* reaction HfBr2* + H* → HfBr* + HBr* on the Hf/N-terminated HfN(100) surface: rev-vdW-DF2 (remark: a lower path, on which other bonds change too, may exist; freeing the products takes more than this barrier; a reactant or product has no intact minimum) breaking Hf-Br bond distance at the TS 3.45 Å, transition-state Br–H distance for the bond being formed 1.54 Å, absolute value of the transition-state imaginary frequency, frozen slab 51 1/cm, net charge on the adsorbate at the saddle point (Bader partitioning) -0.24 e, zero-point energy correction to the forward activation energy -0.03 eV